First-principles data

At the DFT-r2SCAN level, ScHfTi2N4 (#194) shows a magnetic moment per atom of 0.0 μB per atom.
According to DFT-r2SCAN, CsCo2Sb2 (#139) has a magnetic moment per atom of 0.0 μB per atom.
At the DFT-r2SCAN level, TiAu2 (#139) shows a magnetic moment per atom of 0.0 μB per atom.
At the DFT-r2SCAN level, K2LiNbO4 (#12) shows a magnetic moment per atom of 0.0 μB per atom.